DFT results

Co7Mn9 (Pm-3m) was studied in GGA-PBEsol, where its electronic mean free path λ at T = 300 K weighted by contribution to the current equals 19 nm and its current spin polarization (majority spin positive) equals -32 %.